Formula & Functional & Remark & Result \\
\hline
Cu_1 on Pt(111) & GGA-PBEsol & the same calculation in r2SCAN+rVV10 missed its lab check on barriers & lowest hopping diffusion barrier 0.194 eV \\
single Ru adatom on Cu(111) with Mg in a quarter of its top layer & GGA-PBEsol & not checked against measurements; functionals disagree on its spin; the added element's arrangement is assumed & lowest hopping diffusion barrier 0.875 eV; barrier for replacement of a surface-layer atom by the adatom (exchange process) 0.890 eV \\
a single Ru adatom on one layer of pseudomorphic Al on Ru(0001) & GGA-PBEsol & not checked against measurements; the added element's arrangement is assumed & lowest hopping diffusion barrier 0.349 eV \\
single Mo adatom on W(110) with Ru in a quarter of its top layer & GGA-PBEsol & not checked against measurements; the added element's arrangement is assumed & lowest hopping diffusion barrier 1.064 eV \\
a single Ir adatom on Ir(111) with Ni in a quarter of its top layer & r²SCAN+rVV10 & not checked against measurements; the slab's magnetism may be an artefact; the added element's arrangement is assumed & lowest hopping diffusion barrier 0.623 eV \\
single Cu adatom on Ta(110) with Sb in a quarter of its top layer & GGA-PBEsol & not checked against measurements; probably depends on the cell's size; the added element's arrangement is assumed & lowest hopping diffusion barrier 0.665 eV \\
a single O adatom on graphene & GGA-PBEsol & the same calculation in r2SCAN+rVV10 missed its lab check on barriers & lowest hopping diffusion barrier 0.901 eV \\
single O adatom on 1L-WSe2 & HSE06//r²SCAN+rVV10 & the same calculation in r2SCAN+rVV10 missed its lab check on barriers; the saddle lies beneath the surface & lowest hopping diffusion barrier 2.486 eV \\
a single Mo adatom on Co(0001) with Zr in a quarter of its top layer & r²SCAN+rVV10 & not checked against measurements; functionals disagree on its spin; the added element's arrangement is assumed & lowest hopping diffusion barrier 0.820 eV \\
single Al adatom on θ-TaN(0001), with a full layer of NH in the places of the next N & r²SCAN+rVV10 & this method missed its lab check on barriers; the program warned about an electronic state; the slab's magnetism may be an artefact; an idealized termination & lowest hopping diffusion barrier 1.035 eV \\
single Co adatom on bare Ti-terminated TiN(111) & rev-vdW-DF2 & the same calculation in r2SCAN+rVV10 missed its lab check on barriers; the program warned about an electronic state; functionals disagree on its spin & lowest hopping diffusion barrier 0.160 eV \\
single Mo adatom on 1L-MoS2 & rev-vdW-DF2 & the same calculation in r2SCAN+rVV10 missed its lab check on barriers; assumes that the spin changes freely along the path; functionals disagree on its spin & lowest hopping diffusion barrier 0.613 eV \\
single Co adatom on Mo(110) with In in a quarter of its top layer & GGA-PBEsol & not checked against measurements; the added element's arrangement is assumed & lowest hopping diffusion barrier 1.209 eV \\
lone Ir adatom on a single pseudomorphic Ir layer supported on Rh(111) & r²SCAN+rVV10 & not checked against measurements; the program warned about an electronic state; the slab's magnetism may be an artefact; the added element's arrangement is assumed & lowest hopping diffusion barrier 0.321 eV \\
individual titanium atom on otherwise adsorbate-free silicon (100) with rows of buckled dimers forming a p(2×2) structure & rev-vdW-DF2 & the same calculation in r2SCAN+rVV10 missed its lab check on barriers; assumes that the spin changes freely along the path & lowest hopping diffusion barrier 1.569 eV \\
Mn/AlN(10-10) (single adatom, bare surface) & rev-vdW-DF2 & the same calculation in r2SCAN+rVV10 missed its lab check on barriers; the search for paths was incomplete; a saddle lies slightly off the traced path & lowest hopping diffusion barrier 0.331 eV; activation energy for surface diffusion by hopping, second-lowest-barrier direction 1.234 eV \\
Co_1 on Os(0001) & r²SCAN+rVV10 & this method missed its lab check on barriers & lowest hopping diffusion barrier 0.259 eV \\
In/InAs(110) (single adatom, bare surface) & GGA-PBEsol & the same calculation in r2SCAN+rVV10 missed its lab check on barriers & lowest hopping diffusion barrier 0.282 eV; activation energy for surface diffusion by hopping, second-lowest-barrier direction 0.624 eV \\
a single Mn adatom on Al(111) & RPBE & the same calculation in r2SCAN+rVV10 missed its lab check on barriers & lowest hopping diffusion barrier 0.034 eV \\
adsorbed W monomer on clean NiSi(010) (Miller indices referred to the Pnma cell with shortest edge b) & rev-vdW-DF2 & the same calculation in r2SCAN+rVV10 missed its lab check on barriers; the thin slab distorts; the surface is metastable, as it has a lower form & lowest hopping diffusion barrier 2.492 eV \\
Al/β-Mo2N(001) (single adatom, clean surface) & r²SCAN+rVV10 & this method missed its lab check on barriers; the slab's magnetism may be an artefact & lowest hopping diffusion barrier 0.936 eV \\
a single Ru adatom on bare tetragonal W2N(001), of the β-Mo2N type & rev-vdW-DF2 & the same calculation in r2SCAN+rVV10 missed its lab check on barriers; the adatom is metastable, as it's lower once it enters or rearranges the surface; it may sink or react before it hops; the surface is metastable, as it has a lower form & lowest hopping diffusion barrier 1.071 eV \\